Relaxed structures from a DFT study of gaseous Te(tBu)Cl; name: (tert-butyl)chlorotellurium

They can include metastable forms and fragments. An ion may have rearranged or come apart. Learned potentials proposed many of the starting structures.

The neutral form of Te(tBu)Cl (4 C, 1 Cl, 9 H and 1 Te atoms, singlet), relaxed in ωB97X-D3(BJ):
15
pbc="F F F"
Te 1.739 0.313 -1.465
C -0.933 1.155 -0.661
C 0.054 0.102 -0.148
C -0.525 -1.306 -0.271
C 0.486 0.399 1.287
H -1.233 0.962 -1.704
H -1.847 1.133 -0.044
H -0.514 2.173 -0.597
H 0.217 -2.068 0.01
H -1.392 -1.41 0.405
H -0.861 -1.515 -1.299
H 1.263 -0.305 1.622
H 0.881 1.421 1.384
H -0.382 0.295 1.963
Cl 3.046 -1.348 -0.48

The cation of Te(tBu)Cl (4 C, 1 Cl, 9 H and 1 Te atoms, charge +1, doublet), relaxed in ωB97X-D3(BJ):
15
pbc="F F F"
Te 2.026 -0.331 -0.945
C -0.437 1.191 -1.027
C 0.076 0.067 -0.121
C -0.748 -1.214 -0.242
C 0.268 0.513 1.327
H -0.528 0.876 -2.079
H -1.445 1.475 -0.686
H 0.19 2.096 -0.971
H -0.331 -2.033 0.361
H -1.76 -1.001 0.141
H -0.854 -1.549 -1.286
H 0.7 -0.282 1.952
H 0.89 1.418 1.409
H -0.726 0.756 1.739
Cl 2.68 -1.984 0.428

The anion of Te(tBu)Cl (4 C, 1 Cl, 9 H and 1 Te atoms, charge -1, doublet), relaxed in ωB97X-D3(BJ):
15
pbc="F F F"
Te 1.734 0.425 -1.554
C -1.017 1.165 -0.614
C 0.06 0.155 -0.206
C -0.477 -1.271 -0.336
C 0.514 0.419 1.231
H -1.351 0.999 -1.651
H -1.898 1.067 0.051
H -0.646 2.2 -0.538
H 0.312 -2.001 -0.102
H -1.324 -1.423 0.364
H -0.835 -1.467 -1.36
H 1.33 -0.266 1.507
H 0.879 1.453 1.346
H -0.333 0.268 1.93
Cl 3.052 -1.721 -0.068
